Within r2SCAN+rVV10 on rescaled rev-vdW-DF2 geometries, a layer of H atoms adsorbed on the (010) surface of ScSi terminated by Sc (axes c < a < b, 10.3 H atoms/nm²) (remark: the same calculation in rev-vdW-DF2 missed its lab check on pure metals) is found to have a mean adsorption energy per H atom relative to gaseous ½ H2, negative if exothermic of -0.16 eV. a layer of H atoms adsorbed on the (100) surface of NiAl terminated by Al (hydrogen coverage 10.6 nm⁻²) was studied in RPBE on rescaled rev-vdW-DF2 geometries (remark: the same calculation in rev-vdW-DF2 missed its lab check on pure metals; the clean slab may be magnetic), where its mean adsorption energy per H atom relative to gaseous ½ H2, negative if exothermic equals -0.20 eV.